First-principles data

| Formula | Symmetry | Functional | Formation enthalpy [eV per atom] |
|---|---|---|---|
| TaRh2 | I41/amd | r2SCAN meta-GGA | -0.6 |